DFT results

PBEsol run on Al3Ni5 (space group #229) finished: density of states within about 0.2 eV of the Fermi energy = 0.586 states/eV per atom
r2SCAN run on Sc2SbBi (space group P63/mmc), +1% biaxial strain in the (0001) plane finished: density of states within about 0.2 eV of the Fermi energy = 0.185 states/eV per atom, strain energy per atom = 1.730 meV atom⁻¹, avg. in-plane stress (+ = tension) = 1.044 GPa
rMS-RPBEl run on Pt2Au (space group Immm) finished: density of states within about 0.2 eV of the Fermi energy = 1.360 states/eV per atom, average Fermi velocity = 3.484 10⁵ m/s
PBEsol+SOC run on CoW (space group #123) finished: density of states within about 0.2 eV of the Fermi energy = 0.642 states/eV per atom
r2SCAN run on Ni3Hf (space group #221), at the lattice parameters of HfIr3 (remark: doubtful: the average over energy may be far from the value at the Fermi level itself, and can even change the other way) finished: density of states within about 0.2 eV of the Fermi energy = 0.409 states/eV per atom
LDA run on Zn3AuPd2 (space group #123), at 10 GPa finished: density of states within about 0.2 eV of the Fermi energy = 0.254 states/eV per atom
HSE06 run on Ta2AsP (space group #44) finished: density of states within about 0.2 eV of the Fermi energy = 0.083 states/eV per atom
r2SCAN+SOC run on ScMo5 (space group C2/m) finished: density of states within about 0.2 eV of the Fermi energy = 0.656 states/eV per atom
r2SCAN+rVV10 run on Mg2Co3Ga (space group R-3m), -2% biaxial strain in the (0001) plane finished: density of states within about 0.2 eV of the Fermi energy = 0.326 states/eV per atom, near-E_F spin polarization = -25.85 %, highest spin moment of any atom = 1.589 μB, strain energy per atom = 10.90 meV atom⁻¹, avg. in-plane stress (+ = tension) = -6.488 GPa
OFR2 run on CaF2-type cobalt disilicide, (001) biaxial strain, ε = +2% finished: density of states within about 0.2 eV of the Fermi energy = 0.350 states/eV per atom, average Fermi velocity = 7.269 10⁵ m/s, strain energy per atom = 6.745 meV atom⁻¹, avg. in-plane stress (+ = tension) = 4.580 GPa
r2SCAN run on Ti2CGe MAX phase (space group #194), (10-10) biaxial strain, ε = +1% finished: density of states within about 0.2 eV of the Fermi energy = 0.398 states/eV per atom, strain energy per atom = 2.938 meV atom⁻¹, avg. in-plane stress (+ = tension) = 3.437 GPa
N12-SX run on PtMgZnSb (space group #216), at the lattice parameters of LiMgPtSb finished: density of states within about 0.2 eV of the Fermi energy = 0.402 states/eV per atom, average Fermi velocity = 9.344 10⁵ m/s
SCAN run on CoSnSb (space group F-43m) finished: density of states within about 0.2 eV of the Fermi energy = 0.481 states/eV per atom, average Fermi velocity = 4.728 10⁵ m/s
PBEsol run on ZnAu2Ni (space group #123) finished: density of states within about 0.2 eV of the Fermi energy = 0.281 states/eV per atom, average Fermi velocity = 5.245 10⁵ m/s, shear modulus (VRH average) = 51.97 GPa, isotropic Young's modulus in the Voigt–Reuss–Hill (VRH) scheme = 141.7 GPa, C11 = 231.4 GPa, C12 = 136.9 GPa
WC run on AlWNbTi (space group #99), at 7.5 GPa finished: density of states within about 0.2 eV of the Fermi energy = 0.543 states/eV per atom, average Fermi velocity = 2.905 10⁵ m/s
r2SCAN run on InAu2Ba (space group #166) finished: density of states within about 0.2 eV of the Fermi energy = 0.502 states/eV per atom, average Fermi velocity = 6.789 10⁵ m/s, intraband plasma frequency ω_p (isotropic average) = 5.361 eV, Drude ħω_p (ab-plane component) = 6.324 eV, directionally averaged resistivity–mean free path product = 15.17 10⁻¹⁶ Ω m², ρλ perpendicular to the c-axis = 11.34 10⁻¹⁶ Ω m²
HISS run on AuFe4Zr (space group #216), (001) biaxial strain, ε_∥ = -1.5%, ε_⊥ = 0 finished: density of states within about 0.2 eV of the Fermi energy = 0.413 states/eV per atom, near-E_F spin polarization = 13.69 %, highest spin moment of any atom = 3.070 μB, strain energy per atom = 6.260 meV atom⁻¹, avg. in-plane stress (+ = tension) = -4.798 GPa
r2SCAN-L run on Al4IrSrSi2 (space group #123) finished: density of states within about 0.2 eV of the Fermi energy = 0.222 states/eV per atom
LDA run on Al3CuIr2Y3 (space group #189), at the lattice parameters of Y3Ni2CuAl3 finished: density of states within about 0.2 eV of the Fermi energy = 0.527 states/eV per atom
HSE06 run on SnCd7 (space group #225), at the lattice parameters of Ag7Sn finished: density of states within about 0.2 eV of the Fermi energy = 0.275 states/eV per atom
LAK run on Pt2PdFe (space group #123), +1.5% [110] uniaxial strain finished: density of states within about 0.2 eV of the Fermi energy = 0.547 states/eV per atom, average Fermi velocity = 4.421 10⁵ m/s, highest spin moment of any atom = 3.572 μB
PBEsol run on InCo7 (space group #225), at the lattice parameters of Rh7In finished: density of states within about 0.2 eV of the Fermi energy = 1.846 states/eV per atom, near-E_F spin polarization = -82.61 %, highest spin moment of any atom = 1.926 μB
LDA run on SnAuSb (space group #31), at the lattice parameters of NiSnSb finished: density of states within about 0.2 eV of the Fermi energy = 0.418 states/eV per atom
PBEsol run on Nb2Ni3Co (space group R-3m), at 7.5 GPa finished: density of states within about 0.2 eV of the Fermi energy = 1.506 states/eV per atom